[r2SCAN meta-GGA] ordered Ga0.8Al0.2Sb in F222: electronic density of states near the Fermi level (within about 0.4 eV) = 0.369 states/eV per atom
[r2SCAN meta-GGA] WRh3 in Pmmn, (001) surface, 9.5 Å film: electronic density of states near the Fermi level (within about 0.2 eV) = 1.045 states/eV per atom
[MACE-MPA-0 (machine-learned potential)] CrPd5Te in P4/mmm, neutral Pd antisite on the Te site (Pd_Te), 28-atom supercell, referenced to the pure elements (remark: not the ground state): formation energy = 1.48 eV
[r2SCAN meta-GGA] CoPdNi2 in P-6m2: electronic density of states near the Fermi level (within about 0.4 eV) = 1.058 states/eV per atom, spin polarization P close to the Fermi level = -68.18 %, maximum site-projected spin moment = 2.084 μ_B
[r2SCAN meta-GGA] Mn2Rh6B in Fm-3m, neutral native B interstitial (B_i), simulation box of 36 atoms: maximum change in position of a host atom = 0.219 Å
[HSE06 hybrid DFT] LaB4C4 in P-6m2: electronic density of states near the Fermi level (within about 0.4 eV) = 0.279 states/eV per atom
[HSE06 hybrid DFT] KGeF3 in P2_1/m: calculated minimum direct band gap = 5.364 eV
[r2SCAN meta-GGA] BaNi3P2 in C2/m: volume = 16.5 Å³ per atom
[DFT (PBEsol)] BaMnRuP2 in I-4m2: a-axis lattice constant = 3.892 Å, c = 12.38 Å, D_calc = 6.295 g/cc, average nearest-neighbour interatomic distance = 2.497 Å, smallest interatomic separation = 2.286 Å
[DFT (PBEsol)] GaLuO3 in Cmcm: volume = 10.4 Å³ per atom
[r2SCAN meta-GGA] galena (lead sulfide), Pb-site Mg (Mg_Pb), 6.25% Mg-doped: calculated largest energy gap near the Fermi level = 0.667 eV, calculated energy of the lowest unoccupied state relative to the highest occupied state = 0.667 eV; vs experiment: undoped PbS (Fm-3m): band gap 0.4 eV (bulk)
[r2SCAN+D3(BJ)-ATM] ScZn2SbO6 in R3, neutral native O interstitial (O_i), 40-atom supercell, referenced to the pure elements: formation energy = 1.90 eV